Calculated properties

| crystal | symmetry | system | functional | result | measured |
|---|---|---|---|---|---|
| CaCd2As2 | P-3m1 | - | PBEsol+D3 | lowest optical phonon frequency at Γ (imaginary shown as negative) 69.69 cm-1 | - |
| ZnSiN2 (zinc silicon nitride) | R-3m, No. 166 | ε_biax = -3% in the (0001) plane, all other strains zero | PBE | lowest optical phonon frequency at Γ (imaginary shown as negative) 103.0 cm-1; orientationally averaged electronic relative permittivity ε_r,∞ 6.589; mean long-wavelength refractive index 2.567; optical birefringence (extraordinary minus ordinary) 0.247 | ZnSiN2 (Pna21): refractive index = 2.205 (film, at 676.4 nm, along c, TE max guided mode, assumed to be n_z) |